half-Heusler TaCoSn; r²SCAN (remark: without LO-TO splitting); top optical phonon: 261 cm⁻¹